Simulation summary

Compound & Space group & System & Method & Remark & Result \\
\hline
vacancy-compensated Zr-doped AlN in the layered hexagonal phase, kept flat, with 6.25% Zr and 2.08% vacancies per cation site & - & film constrained in plane to the (0001) net of the wurtzite phase, equibiaxial strain 0%, alloy modeled by one Al$_{44}$Zr$_3$N$_{48}$ SQS & r2SCAN+rVV10 & - & average Bader charge of Al 2.52 e; average Bader charge of Zr 2.31 e; average Bader charge of N -2.46 e \\
amorphous InGaZnO4 with 6.9 OH per nm² & - & Cl atom (bonded to Ga of the surface; accepting an H bond from O) of reacted TaCl5 (split into Cl4Ta (on In and O) and Cl (on Ga)), coverage 0.86 per nm² & r2SCAN ΔSCF on r2SCAN+rVV10 geometries & not checked against measurements; one small patch, and a learned potential made the glass; the surface is metastable, as it has a lower form; other products may be lower & Cl 2p3/2 binding energy shift with respect to the mean Cl bonded to Ta in the free TaCl$_5$ molecule (5 atoms) -3.08 eV; Cl 2p3/2 CLS, initial-state component, relative to Cl bonded to Ta in TaCl$_5$(g), 5-atom mean -2.18 eV; final-state relaxation contribution to the Cl 2p3/2 core-level binding-energy shift vs. gaseous TaCl$_5$ (Cl bonded to Ta, mean over 5 such atoms) -0.90 eV \\
wet-etch step in which HF and H$_3$O⁺ in water jointly break the Si-O bond of the SiGe cluster model SiH(GeH$_3$)$_2$-OH & - & 1 M pre-complexed etchant, +3 explicit H2O, associative route & PBE0-D3(BJ)/SMD//B3LYP-D4 & this method missed its lab check & Gibbs free energy barrier at 25 °C (largest rise from the reactants or any preceding minimum) 47.6 kJ mol⁻¹; log10 of the reaction rate per bond in 1/s from the Eyring equation at 25 °C with the preassociated etchant complex at 1 M 4.5 \\
pristine Rh(111) & - & band of the O-C stretch of CH3 bonded to O (one mode per cell) at the reacting site before the step OMe* → O* + CH3* (earlier: OMe is adsorbed alone), simulation cell of 1.0 nm² & rev-vdW-DF2 & - & average interatomic distance in the bonds that stretch 1.435 angstrom \\
CH$_3$ on Al/Co-terminated CoAl(110) with 4.4 preadsorbed AlCl per nm² & - & A = 0.91 nm² & optB88-vdW//rev-vdW-DF2 & the same calculation in rev-vdW-DF2 missed its lab check on clean surfaces & adsorption energy, with more negative values meaning stronger binding -2.20 eV; change in E$_{ads}$ with respect to the pristine surface (positive = less strongly bound) -0.02 eV \\
wurtzite-structure ZnO containing 16.7 at.% lithium and 16.7 at.% scandium relative to total cations & - & stress-free, one Zn$_{32}$Li$_8$Sc$_8$O$_{48}$ SQS, most favourable unconstrained ferroelectric reversal path identified in a cell of 48 f.u. & r²SCAN & not checked against measurements & ferroelectric switching barrier 24.9 meV per formula unit \\
a-In-Ga-O (cation ratio In:Ga = 1:2) & - & O atom (bonded to 3 Ga; 3.31 Å from the defect) at interstitial H (charge -1; as H on metal; nearest metals In at 1.8 Å, In at 1.9 Å, Ga at 2.6 Å, Ga at 3.0 Å and Ga at 3.1 Å) & HSE06 on r2SCAN geometries & such values missed their lab check; a learned potential made the glass; usually not the lowest form at this charge; includes a lasting rearrangement of the glass & ¹⁷O quadrupole coupling C_Q (eQV_zz/h) 5.10 MHz \\
Ge & - & Al–P defect pair ($\mathrm{Al_{Ge}}$–$\mathrm{P_{Ge}}$), lowest-energy configuration for each charge state & HSE06 & - & defect relaxation volume for q = 0 -3.1 Å3; rate of change of formation energy with (001) in-plane biaxial tensile strain at charge 0 18 meV/%; dE_f/dε for uniaxial stress ∥ [110] (ε > 0 in tension, q = 0, min. over orientations) 8 meV/%; rate of change of the formation energy with uniaxial-stress tensile strain along [110], q = 0, highest value over orientations 10 meV/% \\
β-Si$_3$N$_4$ & - & substitutional Ir impurity at the Si site, charge 0, spin 1/2, about Cs symmetry, nucleus: Si with 4 N at 1.71 to 1.72 Å, 3.14 Å from the atom with the most spin & HSE06 & the isotropic part lacks core polarization & eigenvalue of A(²⁹Si) closest to zero -9.75 MHz; median-magnitude eigenvalue of A(²⁹Si) -10.0 MHz; largest-magnitude principal value of the ²⁹Si hyperfine tensor -15.0 MHz \\
2H-MoTe2 (P63/mmc) with V on 4.17% of the Mo sites (5.4×10²⁰ cm⁻³) & - & bulk layered crystal, periodic array of neutral dopants, at the undoped r2SCAN+rVV10 lattice, no spin-orbit coupling & r2SCAN on r2SCAN+rVV10 geometries & the same calculation in HSE06 missed its lab check & computed doping-induced band gap change between the host-like band edges -0.030 eV \\
NbAl$_3$ & I4/mmm & Ir dissolved, rich limits from the elemental reference phases or the onset of spontaneous vacancy formation, neglecting secondary compound phases & RPBE on r2SCAN geometries & the same calculation in r2SCAN missed its lab check & equilibrium E$_a$ for Al-vacancy-assisted diffusion from the ground-state site, Nb-rich 3.44 eV; activation energy for Al-vacancy-mediated diffusion at equilibrium under Al-rich conditions, referenced to the most stable site 5.27 eV \\
near-interface P vacancy, HfO$_2$ on In-terminated (001) InP & - & 2.0 Å into the InP from interface 2, the lower cation-terminated (001) face of InP against HfO2, at a site bonded to 4 In & r²SCAN & one site in one model; one charge is only metastable; the same calculation in HSE06 missed its lab check & Fermi level position above the InP VBM where the stable charge state changes between +2 and +1 -0.04 eV \\